We ran r²SCAN with semicore states on a Zn atom (bonded to 4 O at 1.90 to 2.25 Å) in non-crystalline InGaZnO4 (defect-free, quenched sample 4) (remark: such values missed their lab check; a learned potential made the glass; the sign means little, as η is near 1) and found that its ⁶⁷Zn NMR quadrupolar coupling parameter C_Q is -28.6 MHz.